Calculated properties

With HSE06 on r2SCAN geometries, we obtain for an O atom (bonded to 1 Ga and 2 Zn; 3.37 Å from the defect) at an O vacancy (charge 0; the missing O was bonded to 1 In and 3 Zn; nearest metals Zn at 1.6 Å, In at 1.6 Å, Zn at 2.3 Å, Zn at 3.0 Å and Zn at 3.1 Å) in amorphous InGaZnO4 of low density (4.75 g/cm³) (remark: such values missed their lab check; a learned potential made the glass; includes a lasting rearrangement of the glass) a ¹⁷O C_Q of 5.08 MHz.

Calculations on MoOI adsorbate on Mo<sub>3</sub>Si(110), Si-terminated with detailed balance with unit sticking on RPBE//rev-vdW-DF2 (remark: the same calculation in rev-vdW-DF2 missed its lab check on binding energies) yield a log10 k<sub>des</sub> (s⁻¹) at 200 °C of -22.8, a log10 k<sub>des</sub> (s⁻¹) at 300 °C of -15.6 and a log10 k<sub>des</sub> (s⁻¹) at 400 °C of -10.6.

Calculations on a freestanding 1.07 nm (001) film of Si2 Ti1 (space group Fddd) (with a the shortest axis and c the longest, 5 atomic layers, with 5.1 N atoms/nm² adsorbed in an ordered layer on the top face) with RPBE on rescaled r2SCAN geometries yield a density of states at the Fermi energy per conductor atom of 0.497 states/(eV atom).

With RPBE//rev-vdW-DF2, we obtain for the reaction Rh(MeCp)* → Rh* + (MeCp)* on Rh(211) a forward activation barrier from the adsorbed reactant of 0.61 eV.